## PmHg2Te (space group Cmcm)
r2SCAN results
300 K resistivity of 8-nm-wide square nanowires calculated with the r²SCAN functional: 52.8 μΩ cm

## hexagonal niobium disilicide
r2SCAN results
300 K resistivity of 8-nm-wide square nanowires calculated with the r²SCAN functional: 34.0 μΩ cm

## LiSc2O3 (space group Cmmm)
r2SCAN results
300 K resistivity of 8-nm-wide square nanowires calculated with the r²SCAN functional: 29.4 μΩ cm

## CaPd5Ge (space group P4/mmm)
r2SCAN results
300 K resistivity of 8-nm-wide square nanowires calculated with the r²SCAN functional: 20.5 μΩ cm

## LuGe2 (space group Cmcm)
r2SCAN results
300 K resistivity of 8-nm-wide square nanowires calculated with the r²SCAN functional: 26.8 μΩ cm

## TiRhSi (space group Pnma)
r2SCAN results
300 K resistivity of 8-nm-wide square nanowires calculated with the r²SCAN functional: 105.0 μΩ cm

## Pd2AgGa (space group P4/mmm)
r2SCAN results
300 K resistivity of 8-nm-wide square nanowires calculated with the r²SCAN functional: 16.8 μΩ cm

## Ta4SiC2 (space group Cmcm)
r2SCAN results
300 K resistivity of 8-nm-wide square nanowires calculated with the r²SCAN functional: 69.2 μΩ cm